Calculated properties

The (0001) surface of quartz (SiO₂) (P3₂21, No. 154) (film thickness 7.4 Å) was studied in DFT-r2SCAN, where its ionization potential equals 8.8 eV. Measurements on SiO2 (amorphous) find an ionisation energy of 9.4 eV.

Within DFT-PBE, a sheet of BiSbTeSe₂ (remark: doubtful) is found to have an ionization potential of 5.6 eV.

Within PBE+D3(BJ), a sheet of CdMgCl4 (C2/m) (1 layer) is found to have an ionization potential of 7.9 eV.

Within DFT-PBEsol, the (100) surface of CuRbTe (P4/nmm, No. 129) (film thickness 4.7 Å) is found to have an ionization potential of 2.4 eV.

Within DFT (LDA), a sheet of 2H-WTe₂ (3-layer) is found to have an ionization potential of 4.8 eV.

The (101) surface of In₂Ba₃O₆ (I4/mmm, No. 139) (film thickness 4.1 Å) was studied in DFT-PBE, where its ionization potential equals 4.1 eV.

Within MS2, the (001) surface of tetragonal WPbO₄ (film thickness 6.0 Å) is found to have an ionization potential of 6.2 eV.

The (11-20) surface of Pb3C2Ge (P3m1) (4.0 Å film) was studied in DFT (LDA), where its ionization potential equals 4.8 eV.

The (11-20) surface of In₂NAs (R3m, No. 160) (film thickness 7.7 Å) was studied in DFT-r2SCAN, where its ionization potential equals 5.0 eV.

Within DFT-r2SCAN, the (100) surface of SnSiO4 (Pmn21) (8.9 Å film) is found to have an ionization potential of 6.7 eV.

The (110) surface of ordered PbTe₀.₅S₀.₅ (P4/mmm, No. 123) (film thickness 9.4 Å) was studied in HSE03, where its ionization potential equals 4.4 eV.

Within DFT-HSE06, the (110) surface of KNaH2 (P4/mmm) (12.8 Å film) is found to have an ionization potential of 4.3 eV.

The (110) surface of ZnCa₄O₅ (I4/m, No. 87) (film thickness 15.9 Å) was studied in RPBE, where its ionization potential equals 3.0 eV.

The (11-20) surface of AlYO₃ (R-3c, No. 167) (film thickness 10.6 Å) was studied in DFT-r2SCAN, where its ionization potential equals 6.8 eV.

The (11-20) surface of Ga₂In₃P₂As₃ (R3m, No. 160) (film thickness 6.2 Å) was studied in DFT (LDA), where its ionization potential equals 5.2 eV.

Within DFT-PBEsol, the (001) surface of AgKSiO₃ (C2/c, No. 15) (film thickness 5.0 Å) is found to have an ionization potential of 4.4 eV.